HSE predicts that an N dangling bond (backed by two Si) with added H near the interface of Si₃N₄ on the polar faces of GaN (N-face (000-1) GaN/a-Si₃N₄ interface 2, 3.4 Å into the Si₃N₄) (remark: one site in one model; a lower structure may be missing; not checked against measurements) has a H binding energy relative to the gas-phase atom (positive when bound, EF midway between the VBM and CBM of GaN) of 4.42 eV and a binding energy relative to an isolated H atom with the Fermi level at the conduction band minimum of GaN (positive = bound) of 2.91 eV.